First-principles data

| crystal | space group | case | method | remark | magnetic moment per atom [μ_B/atom] |
|---|---|---|---|---|---|
| VCo₄Ga₃ | - | slab cut parallel to the (100) plane, ~8 Å slab cut parallel to the {110} planes of the cubic parent structure | r2SCAN | doubtful | 0.25 |
| NiTa2F12 | P-1 | sheet, 2 layers | HSE06 | - | 0.13 |
| FeCu₂Al₂In₂ | F222 | - | r2SCAN | - | 0.26 |
| RuRh3Co2 | P3m1 | (11-20) surface, 4.0 Å film | PBEsol | - | 0.71 |
| CaMnFeSi₂ | I4̄m2 | - | optB86b-vdW | - | 0.66 |
| Ce2O2S | P-3m1 | - | PBEsol+SOC | - | 0.38 |
| FeAuZn | P4/nmm | (001) surface, 9.5 Å film | WC | - | 0.79 |
| copper(II) niobate | P1̄ | (100) slab, thickness t = 14.6 Å | PBEsol | not the ground state | 0.11 |